- trigonal Co2Ir (P-3m1), neutral antisite cobalt on the iridium sublattice, 27-atom simulation cell: GGA-PBEsol (remark: not the ground state) near-Fermi-level density of states (DOS, window half-width ≈ 0.4 eV) 1.318 states/eV per atom, spin polarization near the Fermi level -30.91 %, total spin magnetic moment of the cell 32.3 μB, highest spin moment of any atom 1.692 μB
- orthorhombic AgAl6Cu (Pmmm), zinc replacing copper, substitution level 1/4: vdW-DF (remark: doubtful) near-Fermi-level density of states (DOS, window half-width ≈ 0.4 eV) 0.299 states/eV per atom
- trigonal Ge4Si3Sn (P3m1): GGA-PBE near-Fermi-level density of states (DOS, window half-width ≈ 0.4 eV) 0.052 states/eV per atom
- HfTi2NbSi8 (Pm): r²SCAN near-Fermi-level density of states (DOS, window half-width ≈ 0.4 eV) 0.339 states/eV per atom
- rhombohedral AlFeLa2O6 (R-3): GGA-PBEsol (remark: doubtful) near-Fermi-level density of states (DOS, window half-width ≈ 0.4 eV) 0.343 states/eV per atom, spin polarization near the Fermi level -95.79 %
- rhombohedral CSiSn2 (R3m): LDA near-Fermi-level density of states (DOS, window half-width ≈ 0.4 eV) 0.219 states/eV per atom
- trigonal Ga4N3P (P3m1), tin replacing phosphorus, substitution level 1/4: GGA-PBE near-Fermi-level density of states (DOS, window half-width ≈ 0.4 eV) 0.128 states/eV per atom
- rhombohedral C2TiZr (R-3m), neutral antisite titanium on the zirconium sublattice, 28-atom simulation cell: GGA-PBE near-Fermi-level density of states (DOS, window half-width ≈ 0.4 eV) 0.172 states/eV per atom